- Ag2HfF6 in P-62m, Nb(Hf): r2SCAN with HSE06 band edges (remark: further charges may be stable) emission FWHM at 300 K for hole capture in charge state 0 0.76 eV